[DD-PBE0 on HSE06 geometries] AlN (aluminium nitride), Zn(Al)–V(N) pair, charge +1, spin 1/2, about Cs symmetry, nucleus: Al with 3 N at 1.82 to 1.83 Å, 3.53 Å from the atom with the most spin (remark: the isotropic part lacks core polarization): a_iso(²⁷Al) = -2.36 MHz, ²⁷Al anisotropic hyperfine constant b (A∥ = a + 2b) = 5.30 MHz